Computed values

MACE-MPA-0 (machine-learned potential) gives PtCuAl4 in P4/mmm a G_VRH of 40.63 GPa, an E_VRH of 108.0 GPa, a second-order elastic constant C11 of 183.9 GPa, a second-order elastic constant C12 of 38.23 GPa, a second-order elastic constant C13 of 79.75 GPa and a second-order elastic constant C33 of 199.0 GPa.